{"compound": "amorphous InGaZnO4 of low density (5.24 g/cm³)", "system": "Zn atom (neighbours O at 1.86, 1.87 and 2.04 Å; nearest metal Zn at 3.18 Å; 3.69 Å from the defect) at interstitial H (charge +1; as a hydroxyl; nearest metals Zn at 2.4 Å, Zn at 2.4 Å, In at 2.7 Å, In at 2.7 Å and In at 2.7 Å)", "method": "HSE06 ΔSCF on r2SCAN geometries", "remark": "not checked against measurements; a learned potential made the glass; without the cell's charged background, about 0.2 eV higher per unit of positive charge", "Zn 2p core-level binding energy shift relative to the Zn average in the defect-free film [eV]": 0.39}